## Ca2MnSbO6 (space group C2/m)
HSE06 hybrid DFT results
remark: not the ground state
shortest distance from Sb to its first shell of neighbours: 1.939 Å
longest distance from Sb to its first shell of neighbours: 1.994 Å

## Y6AsBi3Sb2 (space group C2)
r2SCAN meta-GGA results
shortest distance from Sb to its first shell of neighbours: 3.087 Å
longest distance from Sb to its first shell of neighbours: 3.158 Å

## Ga2Ni4ZrHf3Sb2 (space group C2)
HSE06 hybrid DFT results
shortest distance from Sb to its first shell of neighbours: 2.562 Å
longest distance from Sb to its first shell of neighbours: 2.577 Å

## Cu4Ba3Sb4 (space group C2/m)
r2SCAN meta-GGA results
shortest distance from Sb to its first shell of neighbours: 2.576 Å
longest distance from Sb to its first shell of neighbours: 2.825 Å